Computed values

* o-hafnium dioxide (Pca2_1, no. 29), Si-for-Hf substitution (Si_Hf), energetically preferred configuration in each charge state: HSE06 hybrid DFT (remark: not checked against measurements) relaxation volume ΔV_rel of the -1 charge state, Fermi energy at the valence band edge 3.2 Å3, relaxation volume in charge state -1 with the Fermi level at the conduction band minimum 1.8 Å3